With DFT (r2SCAN), we obtain for trigonal ordered In₀.₂₅Sc₀.₂₅Al₀.₅N [P3m1, trigonal] a volume of 12.7 Å³/atom.

With DFT (PBEsol), we obtain for monoclinic Ba₂YCu₅S₆ [C2/m, monoclinic] (+1.5% biaxial strain in the (100) plane, other dimensions held) a theoretical energy gap of 0.93 eV.